Calculated properties

Formula; Symmetry; System; Theory; Remark; Result
gas-phase ligand-exchange TS for In(CH3)3 + GeH4 → InH(CH3)2 + GeH3CH3; -; singlet-state reaction; ωB97X-D3(BJ); -; "In-C distance (breaking bond) 2.37 Å; breaking-bond In-C MBO 0.49; Ge-H distance (breaking bond) 1.82 Å; breaking-bond Ge-H MBO 0.41; interatomic distance R(In-H) of the incipient bond 1.84 Å; Mayer's bond order for the nascent indium-hydrogen bond 0.47"
near-interface Hf-O bond in amorphous HfO2 on 1L WSe2; -; 2.4 Å into the amorphous HfO2 from interface 1, total charge 0, reaction: Hf-O + HF → Hf-F + H-O; RPBE; "one path at one site in one model; not checked against measurements"; "relative energy of the initial state (zero: separated neutral site and HF gas molecule) 0.04 eV; ΔE_TS vs. neutral site + HF(g) 1.16 eV; energy of the final state with respect to the neutral site plus free HF 0.00 eV"
elementary step Al(CH3)2* → Al(CH3)* + CH3* on RuAl(110) with mixed Al/Ru termination; -; -; rev-vdW-DF2; this method puts whole depositions too far uphill; reaction energy at infinite separation of the adsorbed species -0.22 eV
GaAl3P4; P-43m; Li on Ga's site, an ordered alloy; HSE06; not converged with the cell's size; 300 K emission peak width (FWHM) for capture of a CBM electron by the -1 charge state 0.38 eV